Computed values

[DFT-PBEsol] ZrTaCa₂O₆ in R3: B0 = 163 GPa
[PET-OMat-S (machine-learned potential)] Os4O5 in Cmcm: B0 = 164 GPa
[SevenNet-0 (machine-learned potential)] BaP2O6 in C2/c: B0 = 61 GPa
[DFT-PBEsol] Ta₂Cr₂C₃ in C2/m: B0 = 269 GPa
[DFT-r2SCAN] ScMnSi in P4/nmm: B0 = 116 GPa
[PET-OMat-S (machine-learned potential)] Cu₃Rh₂ in R-3m: B0 = 176 GPa
[DFT-HSE06] Ba2CoPtN in P4/mmm (remark: not the ground state; doubtful): B0 = 71 GPa
[EAM (force field)] Cu₄CoTa in F-43m: B0 = 144 GPa
[PET-OMat-S (machine-learned potential)] HfWSi₃C₅ in P3m1: B0 = 185 GPa
[DFT-PBEsol] MnRh₃As₄ in Pm: B0 = 179 GPa
[MACE-MPA-0 (machine-learned potential)] Ni₂RhCo₃ in P3m1: B0 = 205 GPa
[DFT-PBEsol] AgCo in P4/nmm: B0 = 149 GPa
[DFT (LDA)] AlInSbAs in P3m1: B0 = 58 GPa
[EAM (force field)] Pt2NiAg3 in C2/m, on the lattice of Pt2NiCu3: B0 = 379 GPa
[SevenNet-l3i5 (machine-learned potential)] Pt₂CoRh₂₁ in Immm: B0 = 264 GPa
[DFT-PBEsol] CsKInBi in R3m: B0 = 10 GPa
[SevenNet-l3i5 (machine-learned potential)] Hf₅C₄O in R-3m: B0 = 214 GPa
[DFT-r2SCAN] Ba3CaTi4O10 in I4/mmm: B0 = 133 GPa
[DFT-HSE06] Al₂NiRu in P4/mmm: B0 = 193 GPa
[DFT-PBEsol] In₂NbZr₃C₂ in P3m1: B0 = 134 GPa
[DFT-PBEsol] Ga3Al3P4Sb2 in P3m1, on the lattice of Ga3Al3P4As2: B0 = 96 GPa
[DFT-r2SCAN] V₃TaO₈ in R-3, at the lattice parameters of TaIr₃O₈: B0 = 218 GPa
[DFT-PBEsol] IrO2 in Pa-3: B0 = 328 GPa
[MACE-MPA-0 (machine-learned potential)] GaFeMnW in P-42m: B0 = 186 GPa
[PET-OMAD-S (machine-learned potential)] Hf₄CN₃ in C2/c: B0 = 256 GPa
[DFT-r2SCAN] rocksalt gallium monophosphide: B0 = 99 GPa [observed: GaP (zincblende, F-43m): bulk modulus 88.7 GPa]
[PET-OMat-S (machine-learned potential)] Sc4Pt2PdLi in R-3m: B0 = 102 GPa
[PET-OMat-S (machine-learned potential)] Cd₄RbP₂As in R-3m: B0 = 36 GPa
[PET-MAD-S 1.6 (machine-learned potential)] Cd5HgSSe5 in R3: B0 = 49 GPa
[PET-OMat-S (machine-learned potential)] CuIr₃N in Pm-3m: B0 = 248 GPa
[DFT-PBEsol] V5WRu4 in P4/mmm: B0 = 273 GPa
[MACE-MPA-0 (machine-learned potential)] AgCuSc₂O₄ in P-6m2: B0 = 124 GPa